PBE run on Pb₂LaNbO₆ (space group #12), (010) biaxial strain, ε = +1% finished: E_strain = 1.305 meV atom⁻¹, ⟨σ_∥⟩ (tension positive) = 1.518 GPa
PBE run on CdI₂ (cadmium iodide), nanosheet (remark: without LO-TO splitting) finished: highest phonon wavenumber at q = 0 (without LO–TO splitting) = 138 cm-1
PBEsol run on Al6P5As (space group P-4m2) (remark: without LO-TO splitting) finished: highest phonon wavenumber at q = 0 (without LO–TO splitting) = 472 cm-1
SevenNet-0 (machine-learned potential) run on NiPt₃Si₄ (space group #6) finished: atomic volume = 14.6 Å^3/atom